{"formula": "B2 VRu", "sg": "Pm-3m", "case": "+2.4% uniaxial strain along [111]", "xc": "DFT-r2SCAN", "density of states within about 0.2 eV of the Fermi energy [states/eV per atom]": 1.584, "average Fermi velocity [10⁵ m/s]": 3.122, "total energy per atom referenced to zero strain [meV per atom]": 6.240, "tension-positive uniaxial stress [GPa]": 6.160}